## triclinic C4H5N3O5 (P-1), under biaxial strain of -3.6% in the (001) plane, other dimensions fixed
SOGGA results
remark: doubtful
electron effective mass m*: 7.38 mₑ

## tetragonal V5MnSi2 (P-4m2), +1.5% uniaxial deformation along [001], cell otherwise fixed
PET-MAD-S 1.6 (machine-learned potential) results
elastic strain energy: 2.778 meV/atom
axial stress under uniaxial loading (tensile positive): 4.966 GPa

## Ga2Al2Se3S (P3m1), at 1 GPa
HSE06@PBE results
theoretical minimum direct band gap: 2.267 eV

## monoclinic Ni3Pd2CuSn2 (Pm)
OFR2 results
average DOS within approximately ±0.2 eV of the Fermi level: 0.528 states/eV per atom

## tetragonal Co2VSi2 (I4/mmm), fixed Co2ZrSi2 cell
r²SCAN results
net magnetic moment μ: 0.58 μB/atom

## TiWCSi (R3m)
MACE-MPA-0 (machine-learned potential) results
V/N: 12.9 Å³ per atom

## trigonal Nb4Ta3Mo2 (P-3m1)
MACE-MPA-0 (machine-learned potential) results
elastic stiffness c44: 57.09 GPa
VRH Poisson's ratio: 0.415
polycrystalline longitudinal sound velocity: 4.682 km s⁻¹
v_t (polycrystal): 1.784 km s⁻¹
θ_D^el: 231.6 K

## orthorhombic Sc2AlN3 (Cmc2_1)
GGA-PBEsol results
remark: doubtful
static dielectric constant κ: 21.3

## monoclinic Sr2W3O8 (C2/m), -1.2% biaxial strain parallel to (010)
r²SCAN results
V/N: 13.2 Å³ per atom

## Cu3NbSe3Te (R3m)
mBJ results
threshold energy for strong absorption (10 per micrometer): 2.040 eV
reflectivity at 589 nm: 36.27 %
real part of the complex refractive index at 589 nm: 3.900
optical constant k at λ = 589 nm: 0.684
real part of the complex refractive index at 193 nm: 1.977
optical constant k at λ = 193 nm: 1.518

## tetragonal SrNiMnGe2 (I-4m2)
DFT-LDA results
average DOS within approximately ±0.2 eV of the Fermi level: 0.876 states/eV per atom
spin polarization near the Fermi level: -2.56 %
highest spin moment of any atom: 2.275 μB

## cubic AgBSi4N4 (P-43m)
HSE results
electron effective mass m*: 0.55 mₑ

## hexagonal CeLi2Zn3 (P6/mmm)
DFT-LDA results
average DOS within approximately ±0.2 eV of the Fermi level: 2.025 states/eV per atom
spin polarization near the Fermi level: 62.45 %
highest spin moment of any atom: 0.685 μB

## rhombohedral AcCd2BiO6 (R3), R3 atomic arrangement with 50% mixed pairs
r²SCAN results
energy measured from that of the R3 ordering with an unlike-pair fraction of 71%: -10.80 meV/atom

## Sr5Ag (P4/mmm), +2% biaxial strain in the (100) plane, other dimensions held
HSE results
remark: doubtful
elastic strain energy: 4.304 meV/atom

## Ru2CuAl (P4/mmm)
PBEsol+DMFT results
largest paramagnetic-state d-shell local moment at long times: 0.203 μB
maximum instantaneous local moment of a d shell: 1.489 μB
ratio of the quasiparticle effective mass to the band mass: 1.254